Calculated properties

- V4SiC2As in P-6m2: r²SCAN wavelength of the reflectance dip 420 nm, R at the reflectance dip 41 %
- Al3PdNb12 in Pmmm: r²SCAN niobium 4d density of states at the Fermi energy per eV per niobium atom 1.33, palladium 4d density of states at the Fermi energy per eV per palladium atom 0.44, aluminum 3p density of states at the Fermi energy per eV per aluminum atom 0.35
- melilite-type Be2Sm2GeO7: r²SCAN compression modulus 164 GPa
- Ru3UB2 in P6/mmm: r²SCAN J_s 0.20 T, spin polarization at E_F 39 %
- WPtAu in P4/nmm: r²SCAN reflectivity for light of wavelength 450 nm 57 %, reflectivity for light of wavelength 550 nm 63 %, reflectivity for light of wavelength 633 nm 69 %, reflectivity for light of wavelength 650 nm 69 %
- C4H4O4Pb in P21/c: r2SCAN+rVV10 elastic tensor component C11 38.6 GPa, elastic tensor component C12 13.0 GPa, elastic tensor component C13 21.2 GPa, elastic tensor component C22 41.9 GPa, elastic tensor component C23 16.4 GPa, elastic tensor component C33 38.4 GPa
- BiCeNSe2 in P4/nmm: r2SCAN+rVV10 average net Bader charge per Ce atom 2.04 e, average net Bader charge per Bi atom 1.10 e, average net Bader charge per N atom -1.40 e, average net Bader charge per Se atom -0.87 e
- K6CoF8 in R-3m: r2SCAN+U energy separation between the spin-up and spin-down valence band maxima 0.89 eV, absolute difference between majority- and minority-spin CBM energies 0.07 eV